Calculated properties

1. CH<sub>2</sub>CHOH* dissociation to CH<sub>2</sub>COH* + H* at the (111) surface of rhodium: optB88-vdW//rev-vdW-DF2 (remark: the same calculation in rev-vdW-DF2 missed its lab check) energy barrier for the surface reaction from the adsorbed initial state 0.51 eV, apparent activation barrier, referenced to the gas-phase reactant -0.79 eV
2. Si(100)-(2×1):H with one H per dimer atom, inhibitor layer of butanal (bound by butanal + H* → C4H9O*), cell footprint 1.18 nm²: HSE06-D3(BJ)//r2SCAN+rVV10 (remark: r2SCAN+rVV10 missed its lab check on layers' densities and losses; this layer may not form) reaction energy per added molecule from 5.1 to 5.9 per nm² -1.69 eV, reaction energy per added molecule from 5.9 to 6.8 per nm² -1.36 eV
3. W2C [P-31m], Si on W's site: DFT-r2SCAN (remark: not checked against measurements) dissolution energy of Si with elemental bulk Si and W as reference states 1.94 eV
4. amorphous InGaZnO<sub>4</sub> cooled from the melt at 3 K/ps, O atom (neighbours Ga at 1.85 Å (which has 4 O), Ga at 1.90 Å (4 O), In at 2.08 Å (5 O); 2.53 Å from the defect) at an O vacancy holding one H (charge +1; as H on metal; the missing O was bonded to 1 In and 2 Ga; nearest metals Ga at 1.5 Å, Ga at 2.0 Å, In at 2.5 Å, In at 3.2 Å and Ga at 3.6 Å): LAK ΔSCF on r2SCAN geometries (remark: not checked against measurements; a learned potential made the glass; includes a lasting rearrangement of the glass; without the cell's charged background, about 0.2 eV higher per unit of positive charge) O 1s XPS binding energy shift vs. the mean over O atoms in the defect-free film 0.92 eV
5. the reaction Si2H6* → 2 SiH3* on Si-terminated C54-TiSi2(111) precovered with 4.4 CH3CH(CH3)O per nm², 1.36 nm² cell: rev-vdW-DF2 (remark: not checked against measurements; the surface itself rearranges; the layer rearranges into a lower form than its reference; an adsorbed state may be short-lived; the layer has a lower arrangement that the search missed; the search may have missed a lower arrangement of the layer) ΔE<sub>rxn</sub> (species adsorbed separately) 0.76 eV
6. gas-phase dissociation GeMe2(OMe)2⁺ → GeMe2(OMe) + OCH3⁺ (rearranged): ωB97M-V//ωB97X-D3(BJ) (remark: not checked against measurements) D(0 K) 2.16 eV
7. interstitial H in amorphous In-Zn-O with an In/Zn atomic ratio of 1/3, simulation cell of 153 atoms, sample ID 4: r2SCAN + transition-state theory (remark: a learned potential made the glass; the activation energy is too high, to judge by measurements) lg(D / cm² s⁻¹) at 100 °C for q = +1 -14.4, lg(D / cm² s⁻¹) at 200 °C for q = +1 -11.6, lg(D / cm² s⁻¹) at 300 °C for q = +1 -9.7, lg(D / cm² s⁻¹) at 400 °C for q = +1 -8.5
8. Si<sub>32</sub>C<sub>16</sub>O<sub>48</sub>H<sub>32</sub> model of organosilicate glass (SiCOH) in which one bridge in four is CH<sub>2</sub>, reaction Si-O + NH3 → Si-NH2 + H-O of one molecule with one Si-O bond, single 1.62 Å bond picked for low TS energy, attacked Si 4-fold coordinated by O, leaving O 2-fold coordinated by Si, bond angle at that O 162°: rev-vdW-DF2 on r2SCAN+rVV10 geometries (remark: the same calculation in r2SCAN+rVV10 missed its lab check on reaction energies; the glass is a bond-switching model) ΔE<sub>rxn</sub> (vs. free molecule + empty glass, negative = favourable) 0.13 eV
9. bare Ru(0001), reaction [C4H4S]* + Ru(tmm)(CO)3 → [C4H4S]Ru(tmm)(CO)2* + CO (Ru(tmm)(CO)3 = tricarbonyl(trimethylenemethane)ruthenium) at a full inhibitor layer of thiophene (bound by thiophene → C4H4S*; 2.5 per nm²), less one molecule per cell,, 1.57 nm² cell: rev-vdW-DF2//r2SCAN+rVV10 (remark: not checked against measurements; the top may be a constrained point on the way into the layer) transition-state level, with the zero of energy at the separated reactants -0.23 eV
10. hydrogen interstitial (H_i) in a-In-Ga-Zn-O with In:Ga:Zn = 2:1:1, 32 sampled electron trap sites, E<sub>F</sub> at the CBM: DFT-HSE06 (remark: a learned potential made the glass) percentage of sites whose stable charge state is +1 100 %
11. Ruddlesden-Popper phase Ba<sub>3</sub>Ti<sub>2</sub>O<sub>7</sub>, (001) film at +2% biaxial strain, space group Fmm2: r2SCAN+rVV10 (remark: not checked against measurements) average Ba bond length 2.817 Å, shortest bond distance involving barium 2.712 Å, effective coordination number (ECN) of barium 9.7, Δr<sub>max</sub>(Ba) from the ideal site 0.12 Å, average Ti bond length 1.948 Å, shortest bond distance involving titanium 1.873 Å
12. gas-phase dissociative ionization e⁻ + Se(OEt)2 → Se(OEt)⁺ + OEt + 2 e⁻: B2GP-PLYP-D3(BJ)//ωB97X-D3(BJ) (remark: not checked against measurements; a structure keeps a stray imaginary mode) thermochemical threshold at 0 K 10.87 eV
13. reaction ScCp2Cl(g) + 11/2 [AlH(CH3)2]2(g) → Al3Sc(s) + 2 AlCp(g) + 5 Al(CH3)3(g) + AlCl(g) + 2 H2(g) + 7 CH4(g): optB88-vdW//rev-vdW-DF2 (remark: this method missed its lab check, putting depositions too far uphill) ΔE<sub>rxn</sub> (electronic) 3.99 eV, free energy change of the reaction at 200 °C, 1 bar of each gas -2.34 eV, free energy change of the reaction at 300 °C, 1 bar of each gas -3.65 eV, free energy change of the reaction at 400 °C, 1 bar of each gas -4.94 eV
14. titanium carbide [Fm-3m], γ-line for a rigid shift of 1/2[1-10] on the (110) plane: LDA on r2SCAN geometries (remark: not checked against measurements) unstable stacking fault energy γ<sub>usf</sub> with relaxation only normal to the slip plane 2760 mJ/m²
15. Zn-substituted wurtzite BeO (50% cation-site substitution), fully relaxed, single Be<sub>24</sub>Zn<sub>24</sub>O<sub>48</sub> SQS, single domain: DFT-HSE06 (remark: not checked against measurements) elastic tensor component C<sub>11</sub> 275 GPa, elastic tensor component C<sub>12</sub> 124 GPa, elastic tensor component C<sub>13</sub> 110 GPa, elastic tensor component C<sub>33</sub> 291 GPa, elastic tensor component C<sub>44</sub> 72 GPa
16. amorphous SiO2 with 4.1 OH per nm², reaction O-H* + MoO2Cl2 → O-MoO2Cl* + HCl at a full inhibitor layer of (3-aminopropyl)triethoxysilane (bound by APTES + H* → SiC7H18NO2* + C2H6O; 1.4 per nm²), 1.45 nm² cell, gas at 10 Pa: transition-state theory on r2SCAN+rVV10 (remark: not checked against measurements; an unconfirmed saddle; one patch of a glass that a learned potential made; the separated products may be too high; the slab has a lower form; with estimated vibrations) log10 of the net turnover frequency in s⁻¹ at 250 °C, neglecting competing reactions -2.1, log10 of the net turnover frequency in s⁻¹ at 400 °C, neglecting competing reactions -1.9, log10 of the net turnover frequency in s⁻¹ at 550 °C, neglecting competing reactions -1.8
17. a (001) superlattice of perovskite SrTiO3 and LaAlO3, 2 and 2 cation planes in turn, stress-free, space group P4bm: r2SCAN+rVV10 (remark: not checked against measurements) proportion of the valence band edge derived from oxygen states 0.95, Ti character of the CBM 0.96
18. V_O+NH near the interface of amorphous Al<sub>2</sub>O<sub>3</sub> on amorphous InGaZn<sub>4</sub>O<sub>7</sub>, 0.2 Å from interface 1 on the amorphous Al<sub>2</sub>O<sub>3</sub> side: HISS (remark: one site in one model; a metastable level in HSE06; the glass itself may hold the carrier; the passivant doesn't stay bonded at the defect; the same calculation in HSE06 missed its lab check) -1/-2 trap level above the valence band edge of amorphous InGaZn<sub>4</sub>O<sub>7</sub> 2.66 eV
19. gas-phase dissociation ZrCl2(NEtMe)⁺ (rearranged) → ZrCl(NEtMe)⁺ (rearranged) + Cl: ωB97M-V//ωB97X-D3(BJ) (remark: not checked against measurements) D(0 K) 4.66 eV
20. SiO<sub>2</sub> on the (110) surface of Si<sub>0.75</sub>Ge<sub>0.25</sub> constrained in plane to the silicon lattice, Si atom (bonded to 3 Si at 2.33 to 2.36 Å and 1 Ge at 2.43 Å; 0.9 Å into the Si0.75Ge0.25 from the interface) in a stack: HSE06 ΔSCF (remark: atoms' shifts narrowly missed their lab check; one small model of the interface; the frozen core made Si's shifts 12% too large in test molecules) ΔBE(Si 2p) vs. the Si<sub>0.75</sub>Ge<sub>0.25</sub> interior mean -0.19 eV
21. the gas-phase dissociative electron attachment e⁻ + In(SiH3)2 → In(SiH3)⁻ + SiH3: CCSD(T)//ωB97X-D3(BJ) (remark: not checked against measurements) thermochemical threshold at 0 K 0.45 eV
22. hydrogen interstitial (H_i) in a-In-Ga-Zn-O with In:Ga:Zn = 3:1:2, simulation cell of 168 atoms, sample ID 4, Fermi level at the conduction band bottom, energies vs. ½H<sub>2</sub>: DD-PBE0 (remark: a learned potential made the glass; not checked against measurements) formation energy of the most favorable site in the +1 charge state -1.05 eV, formation energy at the energetically preferred site for net charge -1, taking only the hydride form for the -1 state 0.54 eV
23. H-terminated Ge(001)-(2×1) except at the reaction site, reaction SiHCl3(g) → SiCl3* + H* (dissociative adsorption) at the two atoms of one dimer (bare Ge and bare Ge), cell cross-section 2.56 nm² parallel to the surface: HSE06-D3(BJ)//r2SCAN+rVV10 with a ωB97M-V cluster correction (remark: not checked against measurements) adsorption energy before reaction (negative if bound) -0.55 eV, product energy referenced to the separated reactants -2.05 eV
24. the gas-phase dissociative ionization e⁻ + WF3(NH2) → WF3⁺ + NH2 + 2 e⁻: CCSD(T)//ωB97X-D3(BJ) (remark: not checked against measurements; a ground state's spin is unsure) thermochemical threshold at 0 K 12.32 eV